## an O vacancy with added N near the interface of amorphous Al2O3 on amorphous In3GaZn2O8, 6.7 Å into the amorphous In3GaZn2O8 from interface 2
DFT-HSE06 results
remark: one site in one model; a metastable level; the glass itself may hold the carrier; the defect moves or rebonds away from this site; includes a wider rearrangement of the stack; this method missed its lab check
ε(+3/+2) − E_VBM, a-In3GaZn2O8: 1.34 eV

## RhSi (#62), one I atom captured by the Si monovacancy
DFT-r2SCAN results
remark: not checked against measurements; the lowest interstitial has a host atom off its site, which may take a high barrier to reach; the small cell strains the interstitial, raising its energy
base-10 logarithm of the number of vacancies per host atom needed to bind half of the iodine atoms at 100 °C: -71.4
base-10 logarithm of the number of vacancies per host atom needed to bind half of the iodine atoms at 400 °C: -39.5
base-10 logarithm of the number of vacancies per host atom needed to bind half of the iodine atoms at 800 °C: -24.6

## the Si vacancy on Si-terminated MnP-type PdSi(001), ideal cut, lowest-energy termination
DFT-PBEsol results
remark: the same calculation in r2SCAN missed its lab check on pure metals' adatoms; its lowest form is 2 × Si vacancy plus Si adatom; a lower path may exist; a lower form of the defect may exist; may depend on the cell's size; may not be converged with the cell's size; this ideal face wouldn't be stable in equilibrium
migration barrier along [010]: 1.27 eV
ΔE_mig (∥ [010], relative to lowest metastable state on path): 0.77 eV
transition-state energy relative to the unreconstructed defect for migration along [010]: 0.94 eV
migration barrier perpendicular to [010]: 1.35 eV
migration energy barrier E_m across [010] with respect to the path's lowest metastable configuration: 1.02 eV

## Si-terminated PtSi(011) with subsurface interstitial B, cell axes with b < a < c, 1.3 B/nm², most stable site 2.37–4.73 Å below the surface
rev-vdW-DF2 results
remark: this method missed its lab check on pure metals; a host atom moved far off its site
energy change on absorbing one boron atom from BH3 gas, leaving 3/2 H2 in the gas phase (negative if energy is released): 1.18 eV

## amorphous In-Ga-Zn oxide (In:Ga:Zn = 5:1:3), O atom (bonded to 1 Ga and 2 Zn; to 1 In, 1 Ga and 1 Zn without the defect; 2.71 Å from the defect) at interstitial H (charge -1; as a hydroxyl; nearest metals Zn at 2.3 Å, Zn at 2.4 Å, In at 2.5 Å, Zn at 2.7 Å and Ga at 2.8 Å)
LAK on r²SCAN geometries results
remark: such values missed their lab check; a learned potential made the glass; the structure isn't a minimum in HSE06; it may ionize in a larger cell; metals trap two of the electrons, and in HSE06 such forms are almost never as stable as charge +1; includes a lasting rearrangement of the glass
¹⁷O C_Q: 3.68 MHz

## In-Zn-O in the amorphous phase (In:Zn at. ratio 1:5), Zn atom (bonded to 4 O; 3.20 Å from the defect) at an O vacancy (charge 0; the missing O was bonded to 4 Zn; nearest metals Zn at 1.7 Å, Zn at 1.7 Å, Zn at 1.8 Å, Zn at 2.4 Å and Zn at 3.2 Å)
DFT-r2SCAN results
remark: such values missed their lab check; a learned potential made the glass
⁶⁷Zn quadrupole coupling C_Q (eQV_zz/h): 16.7 MHz
electric-field-gradient (EFG) asymmetry η: 0.67

## reaction ZrI* + H* → Zr* + HI* on Al-terminated D023-ZrAl3(110)
RPBE//rev-vdW-DF2 results
remark: no saddle was found on the path
ΔE_max of the proposed path vs. separately adsorbed reactants: 2.54 eV

## Ga-Zn-O in the amorphous phase (Ga:Zn at. ratio 1:2), O atom (neighbours Zn at 1.91 Å (which has 4 O), Zn at 1.96 Å (5 O), Zn at 1.99 Å (5 O), Zn at 2.00 Å (5 O)), quenched sample no. 3, free of defects, convolved with a 1 eV broadening function, energies calibrated on the observed peak of ZnO
r²SCAN with half a core hole results
remark: such values missed their lab check; a learned potential made the glass
photon energy at which the O K-edge absorption cross section first reaches 0.25 Mb: 532.22 eV
spectral centroid E_c of the oxygen K-edge absorption in the range 528 to 548 eV: 539.26 eV
energy of the 1st of 3 peaks in the oxygen K-edge X-ray absorption spectrum: 535.4 eV
energy of the 2nd of 3 peaks in the O K-edge XANES: 542.4 eV
O K-edge XANES peak position (peak 3 of 3): 544.0 eV

## hydroxylated α-cristobalite SiO2(101) (single silanols, 4.9 OH/nm²), band of the C-O stretch of O bonded to C and Hf (mixed with the Si-O stretch of O bonded to Hf and Si; the lower in wavenumber of 2 such; one mode per cell) at the reacting site after the step O-HfCl3* + iPrOH → O-HfCl2(OiPr)* + HCl (earlier: HfCl4 binds at O-H and loses Cl as HCl), supercell cross-section 1.6 nm²
DFT-PBEsol results
remark: not checked against measurements; another conformer than in r2SCAN+rVV10; the product may have lower forms; rough, from few k-points
infrared band strength per cell, summed over the two in-plane axes: 43 km/mol

## non-crystalline In–Ga–Zn oxide with [In]:[Ga]:[Zn] = 2:1:3, H atom (of a hydroxyl; nearest O at 0.974 and 1.99 Å; its O has Ga at 2.00 Å (which has 5 O), Zn at 2.04 Å (4 O), In at 2.35 Å (6 O)) at interstitial H (charge +1; as a hydroxyl; nearest metals Ga at 2.4 Å, In at 2.5 Å, Zn at 2.6 Å, Zn at 2.7 Å and In at 3.2 Å)
LAK on r²SCAN geometries results
remark: such values missed their lab check, which had only other elements; a learned potential made the glass; includes a lasting rearrangement of the glass
C_Q(²H): 0.271 MHz
electric-field-gradient (EFG) asymmetry η: 0.04

## a Ga dangling bond (backed by two As and one O) near the interface of Al2O3 on Ga-terminated GaAs(001), 0.8 Å into the GaAs from interface 1, the upper cation-terminated (001) face of GaAs against Al2O3, total charge 0, reaction: among the atoms of Ga-H + H′2, a step that breaks Al-H and H-H and forms Ga-H and H-H
DFT-r2SCAN results
remark: one path at one site in one model; not checked against measurements
energy of the final configuration relative to an isolated uncharged passivated centre and one H2 molecule in vacuum: 0.66 eV

## In-Zn-O in the amorphous phase (In:Zn at. ratio 5:1), O atom (bonded to 3 In and 1 Zn at 2.04 to 2.19 Å), quenched sample no. 4, free of defects
LAK on r²SCAN geometries results
remark: such values missed their lab check; a learned potential made the glass
¹⁷O C_Q: 1.91 MHz

## H_i in a-In-Sn-O (In:Sn = 1:1)
DFT-r2SCAN results
remark: a learned potential made the glass; not checked against measurements; the RPA puts such levels lower in energy; some of its traps are shallow in r2SCAN, and may ionise in a larger cell
SD of the (+1/-1) CTL over sites: 0.21 eV
σ of ε(+1/-1) over sites, after any downhill hop at each charge: 0.21 eV

## H_i near the HfO2/SiO2/Si0.75Ge0.25(001) interface (Si0.75Ge0.25 strained to Si), 1.3 Å into the amorphous SiO2 from interface 1, the upper (001) face of Si0.75Ge0.25 against SiO2, bonded to 1 Si at charge +1, bonded to 1 Si at charge -1, Fermi level at the VBM of Si0.75Ge0.25, against H2 molecules
DFT-r2SCAN results
remark: one site in one model; not checked against measurements
E_form(q = -1): 0.77 eV

## silicon vacancy near the interface between SiO2 and Si0.75Ge0.25(110) strained to the Si lattice, 8.5 Å into Si0.75Ge0.25 from interface no. 2, site having 1 Ge and 3 Si atoms as bonding partners
DFT-r2SCAN results
remark: one site in one model; a nearby site is lower; a lower state of another sort isn't counted; the same calculation in HSE06 missed its lab check
Fermi level position above the Si0.75Ge0.25 VBM where the stable charge state changes between 0 and -1: 0.29 eV

## B-site zinc with a neighboring hydrogen adatom in a substrate-free single layer of h-BN
DFT-HSE06 results
remark: such sites, shapes and spins missed their lab check
minimum Zn–N distance for defect charge 0: 1.83 Å
Zn Bader charge, charge state 0: 1.15 e
minimum H–N distance for defect charge 0: 1.01 Å
H Bader charge, charge state 0: 0.42 e
N_↑ − N_↓ (q = -1): 1 μ_B
minimum Zn–N distance for defect charge -1: 1.98 Å

## Ge, substitutional Co dopant, at the measured lattice, charge -1, spin 1, about C3v symmetry, nucleus: Ge with 1 Co at 2.36 Å and 3 Ge at 2.43 to 2.47 Å, 2.36 Å from the atom with the most spin, mean of 3 alike
DFT-HSE06 results
remark: sensitive to the k-mesh
atomic spin population (Voronoi partitioning): -0.004 electrons
atomic s spin population ρ_s (PAW sphere): 0.004 electrons
p-projected spin magnetization within the atom's PAW sphere: -0.027 electrons
d-projected spin magnetization within the atom's PAW sphere: 0.002 electrons

## amorphous Si4O5N2, reaction Si-N + H2 → Si-H + H-N of one molecule with one Si-N bond, at one 1.73 Å bond picked as typical, with the attacked Si bonded to 2 O and 2 N, and the leaving N to 3 Si at angles of 131° and 131° to the bond, before the molecule comes
r²SCAN+rVV10 results
remark: a learned potential made the glass
partial charge of the attacked silicon from Bader analysis: 3.19 e
Bader charge of the leaving nitrogen: -2.29 e

## clean rutile SnO2 (110) surface, ordered monolayer of the phosphonic acid C10H6F17O3P (R-PO(OH)2 → RPO3H* + H*, R = 1H,1H,2H,2H-perfluorodecyl, H* on a surface anion), surface density 2.33 molecules per nm², 1 in each cell
rev-vdW-DF2 results
remark: this kind of calculation missed its lab check; sensitive to the slab's thickness; such tilts were far too large; protons moved, so the layer isn't quite the equation's product
chain tilt angle from the surface normal: 56 °

## 4H-SiC, complex of substitutional F on the C site and a C-on-Si antisite, at the h site of Si and the k site of C, spin moment 1 μB in charge state +2 and 0 μB in charge state +1
HISS results
remark: may be a broken-symmetry spin state; this method missed its lab check
(+2/+1) double donor level above the valence band: 2.16 eV
(+2/+1) double donor level below the conduction band: 1.52 eV

## P (Cmce), black-phosphorus-type structure, axes a < c < b, in tension along [001], other stresses relaxed
r²SCAN+rVV10 results
gap between the layers (at 12.5% tensile strain): 3.329 Å
gap between the layers (at 15% tensile strain): 3.340 Å
gap between the layers (at 17.5% tensile strain): 3.342 Å
gap between the layers (at 20% tensile strain): 3.328 Å
gap between the layers (at 22.5% tensile strain): 3.297 Å
gap between the layers (at 25% tensile strain): 3.253 Å

## reaction Ir(Me-amd)(CO)2* → Ir(Me-amd)(CO)* + CO* on Ir(111) precovered with 5.0 C2H5 per nm², 1.61 nm² cell, Me-amd: N,N'-dimethylacetamidinate
optB88-vdW//rev-vdW-DF2 results
remark: the same calculation in rev-vdW-DF2 missed its lab check on clean surfaces' barriers
activation barrier relative to the adsorbed reactant: 0.37 eV
apparent activation energy relative to the gas-phase reactant: -0.93 eV
transition-state destabilisation relative to the clean surface, both energies referenced to the gas (positive = less stable): 2.29 eV

## non-crystalline In–Ga–Zn oxide with [In]:[Ga]:[Zn] = 5:1:6, O atom (bonded to 1 In, 1 Ga and 2 Zn at 1.86 to 2.18 Å), quenched sample no. 5, free of defects
r²SCAN with semicore states results
remark: such values missed their lab check; a learned potential made the glass
¹⁷O C_Q: 3.18 MHz

## Al2La (#227), complex of a vacant Al site and an interstitial O atom
DFT-r2SCAN results
point-defect relaxation volume from a 192-site supercell calculation: 3.7 Å3
shortest defect–Al distance: 1.79 Å
O–vacancy-centre distance: 1.78 Å
Bader charge of the O defect atom: -1.53 e

## reaction MoCp(CO)2(NO)* → MoCp(CO)2* + NO* on Mo(321) precovered with 6.6 CO per nm², cell cross-section 1.67 nm^2
RPBE//rev-vdW-DF2 results
remark: the saddle has no imaginary mode on a rigid slab; the layer rearranges into a higher form than its reference, and a lower one may exist; the clean surface's value is doubtful
transition-state destabilisation relative to the clean surface, both energies referenced to the gas (positive = less stable): 1.86 eV

## aqueous reaction in which the ClO⁻ anion oxidizes the germanium–silicon bond of the SiGe model cluster GeH(SiH3)(OH)-SiH3, microsolvated by 3 additional H2O, c(etchant) = 1 mol/L, oxidation in multiple steps
B3LYP-D4/C-PCM results
remark: this method missed its lab check; only the oxidant's O transfer was searched, and its Cl transfer may be much faster; ωB97M-V's barriers for Ge and SiGe are far above those from measured etch rates
G(top) − G(bottom) at 25 °C for the two points that set the ωB97M-V barrier: 39.7 kJ mol⁻¹

## Al diffusion along the Σ13 (510)[001] symmetric tilt grain boundary in fcc Cu
DFT-PBEsol results
remark: the same calculation in r2SCAN missed its lab check; may depend on the cell's width
E_m(Al_i) along [1-50], interstitial or interstitialcy: 2.06 eV

## *Al(CH3)3I + *Cu → *Al(CH3)2I + *Cu(CH3) on CuAl(001) (η2, Al/Cu-terminated, cell axes b < c < a)
r²SCAN+rVV10//rev-vdW-DF2 results
remark: the same calculation in rev-vdW-DF2 missed its lab check; the barrier may be too low, as DFT didn't follow the whole path
activation energy relative to the separately adsorbed reactants: 0.29 eV

## clean Ti(0001), ordered monolayer of the phosphonic acid C10H6F17O3P (R-PO(OH)2 → RPO3H* + ½ H2, R = 1H,1H,2H,2H-perfluorodecyl), surface density 2.69 molecules per nm², 1 in each cell
optB88-vdW on rev-vdW-DF2 geometries results
remark: this kind of calculation missed its lab check; r2SCAN+rVV10's magnetism here may be an artefact; such changes were mostly too negative; noisy by about 0.05 eV; a packing that reacted further is lower, so the layer may not last; without spin, though the layer may be magnetic
WF shift vs. uncoated substrate: -0.91 eV

## dissociation of adsorbed CHCHCHCHC into adsorbed CCHCHCHC and H on the Al/Ru-terminated RuAl(110) surface
RPBE//rev-vdW-DF2 results
remark: not checked against measurements
Δ_rE for separately adsorbed species: -0.60 eV

## SiH2I2* dissociation to SiH2I* and I* on the Co/Si-terminated CoSi(100) surface at a preadsorbed Co coverage of 20.5 nm⁻², cell cross-section 1.17 nm^2
harmonic transition-state theory on RPBE//rev-vdW-DF2 results
remark: an adsorbed state may be short-lived; it may split as it lands; further bonds break past the saddle
log10 of the rate constant of the forward reaction in s⁻¹ at 200 °C: 11.0
log10 of the rate constant of the forward reaction in s⁻¹ at 300 °C: 11.3
log10 of the rate constant of the forward reaction in s⁻¹ at 400 °C: 11.5

## cation–anion codoped Pca2₁ Hf0.5Zr0.5O2 (La on 6.25% of cation sites, H on 3.12% of anion sites), stress-free, Hf15Zr15La2O62H2 SQS supercell, one configuration
r²SCAN+rVV10 results
remark: not checked against measurements
tr(ε_∞)/3: 4.90